[LDA] Sn₂S₃Se, two-dimensional (2D) nanosheet, uniaxial Δa/a_0 = +3%, with a the shortest lattice vector: EA = 5.6 eV
[r²SCAN] CaTiO₃ in #221, using the CaZrO₃ cell parameters (remark: doubtful): CBM effective mass = 0.71 m₀
[PBE] HfS₂ in #137: calculated electronic band gap = 0.8 eV; vs measured: HfS2 (P-3m1): band gap = 1.96 eV
[SevenNet-0 (machine-learned potential)] CsSnClI₂ in #47, (001) in-plane biaxial strain of +1%: strain-induced change in total energy = 0.710 meV atom⁻¹, average in-plane normal stress (+ tensile, − compressive) = 0.252 GPa
[PBEsol] TiCrN₂ in #123, (110) in-plane biaxial strain of -1.2%: lattice parameter a = 2.930 Å, c = 4.084 Å, mass density = 6.058 g cm⁻³, average nearest-neighbor distance = 2.042 Å, shortest N–neighbor distance in the first coordination shell = 2.042 Å, longest N bond length in the first coordination shell = 2.090 Å
[GW (G0W0 from PBE)] NaCoO₂ in #164: calculated electronic band gap = 2.0 eV
[PBEsol] IrPtGa₆ in #187, P = 4 GPa: lattice parameter a = 4.343 Å, c = 7.702 Å, mass density = 10.63 g cm⁻³, average nearest-neighbor distance = 2.524 Å, average distance from the Pt site to its 11 nearest neighbors = 2.697 Å
[EAM (force field)] ZrTiCu2 in P4mm: volume = 15 Å³ per atom
[PBEsol] Zn2AsI in P-6m2: lattice parameter a = 3.880 Å, c = 6.656 Å, mass density = 6.365 g cm⁻³, average nearest-neighbor distance = 2.687 Å
[PBEsol] CuGeSeTe in #123: volume = 20 Å³ per atom
[PBE] Pb₅Ge₂Si₅ in #156, using the Sn₅Ge₂Si₅ cell parameters: density of states within about 0.4 eV of the Fermi energy = 0.421 states/eV per atom
[r²SCAN] Ag₂Nb₃S₆Te in #38, +3% equibiaxial strain in (001), other strain components zero: density of states within about 0.4 eV of the Fermi energy = 0.378 states/eV per atom, strain-induced change in total energy = 20.87 meV atom⁻¹, average in-plane normal stress (+ tensile, − compressive) = 5.257 GPa
[optB88-vdW] MoReS₂Se₂ in #8: density of states within about 0.2 eV of the Fermi energy = 0.414 states/eV per atom
[PBE] RuCo₂NiSi₈ in #160, -2% axial strain in the [0001] direction: lattice parameter a = 3.833 Å, c = 37.89 Å, mass density = 5.191 g cm⁻³, average nearest-neighbor distance = 2.308 Å, shortest Co–neighbor distance in the first coordination shell = 2.246 Å, longest Co bond length in the first coordination shell = 2.348 Å
[PBE] GaAl₂P₂As in #44: calculated electronic band gap = 1.5 eV
[PBE+D3(BJ)] YVSe₄ in #187: formation energy = -0.8 eV per atom
[PBE+D3(BJ)] BiSb₃Se₃Te₃ in #160: formation energy = -0.2 eV per atom
[PBEsol] PtNi₃SiGe₃ in #6: density of states within about 0.2 eV of the Fermi energy = 0.315 states/eV per atom
[PBE] NaLaHf₂O₆ in #123 (remark: without LO-TO splitting): maximum zone-center phonon frequency (no LO-TO splitting) = 776 cm-1
[PBE] TaNb₂B₂ in #127, (001) in-plane biaxial strain of +4.5%: calculated electronic band gap = 0.0 eV
[PBEsol] ilmenite NaSbO₃, +1% equibiaxial strain in (0001), other strain components zero: CBM effective mass = 0.38 m₀
[r²SCAN] GaB₂AsSb₂ in #156: density of states within about 0.2 eV of the Fermi energy = 0.126 states/eV per atom
[PET-OMat-S (machine-learned potential)] Co₂ZrSnH₆ in #38, (001) in-plane biaxial strain of -1.6%: volume = 9 Å³ per atom
[HSE06] CdCl₂, two-dimensional (2D) nanosheet, isotropic in-plane strain of -1%: EA = 3.3 eV